## HI on clean Ru(0001), adsorbed without dissociation, 0.99/nm²
r2SCAN+rVV10 results
remark: at best metastable, as a reacted form is lower in r2SCAN+rVV10
shortest bond from adsorbate I to surface Ru: 2.67 Å
largest adsorption-induced change in I-H bond length: 0.041 Å

## EtI adsorbed on bare RuO2(110), coverage 0.85 per nm², intact
rev-vdW-DF2 results
shortest bond from adsorbate I to surface Ru: 2.78 Å